First-principles data

r²SCAN+rVV10 run on centrosymmetric orthorhombic (Pbcn) Hf0.75Zr0.25O2 with Ca dopants on 3.12% of the metal sites and dopant-compensating vacancies on 1.56% of the O sites, zero external stress, random alloy modelled by one Hf23Zr8CaO63 SQS finished: effective coordination number of Ca = 5.0, mean bond length of Ca = 2.270 Å, effective coordination number of Hf = 5.8, mean bond length of Hf = 2.080 Å, effective coordination number of Zr = 5.6, mean bond length of Zr = 2.084 Å